Computed values

- rocksalt niobium carbide (Fm-3m): DFT-PBEsol density of states at the Fermi level 0.365 states/eV per atom, mean magnitude of the group velocity on the Fermi surface 8.177 10⁵ m/s
- AgNa2N (P4/mmm): DFT-PBE density of states at the Fermi level 0.262 states/eV per atom, mean magnitude of the group velocity on the Fermi surface 2.307 10⁵ m/s